When Mo-substituted SnO2 (P42/mnm, 3.12% of the Sn sublattice, dopant concentration 8.6×10²⁰ cm⁻³) (periodic array of neutral dopants, at the undoped r2SCAN lattice, no spin-orbit coupling) is calculated with r2SCAN (remark: not checked against measurements; dopant states pin the Fermi level, so the carrier count is an estimate), the theoretical mean energy of the majority-spin Mo d level in the gap (above the valence band edge) is 1.27 eV, the theoretical bottom of the majority-spin Mo d level in the gap (above the valence band edge) is 1.26 eV, the theoretical top of the majority-spin Mo d level in the gap (above the valence band edge) is 1.27 eV, the filling of the majority-spin Mo d level in the gap is 100 % and the share on Mo of the majority-spin Mo d level in the gap is 76 %.